Computed values

Zr3Si(1 2 1) in P42/n was studied in DFT (r2SCAN), where its specific surface energy equals 2.00 J m⁻².
NiPt2Si6(1 0 1) in Immm (no spin) was studied in DFT (r2SCAN), where its specific surface energy equals 0.88 J m⁻².
BaAg5Al7(1 0 1) in Imm2 (another cut) was studied in DFT (r2SCAN), where its specific surface energy equals 0.84 J m⁻².
ordered CuGa0.75Al0.25Te2(1 1 0) in P-4 was studied in r2SCAN+rVV10, where its specific surface energy equals 0.58 J m⁻².
ThAuH(0 4 1) in Cmcm was studied in DFT (r2SCAN), where its specific surface energy equals 1.16 J m⁻².
Within DFT (r2SCAN), Zr3ZnO(1 3 0) in Cmcm is found to have a specific surface energy of 1.63 J m⁻².
Within DFT (r2SCAN), the (10-1) surface of Zr3O3N2 in C2/c (remark: perhaps lowered by a distortion) is found to have a specific surface energy of 1.24 J m⁻².
Within r2SCAN+rVV10, LiSr4BiTe3(1 0 1) in Pmmn is found to have a specific surface energy of 0.57 J m⁻².